TaZrScO₆ [P4₂nm] | SevenNet-l3i5 (machine-learned potential) | formation energy: -3.21 eV/atom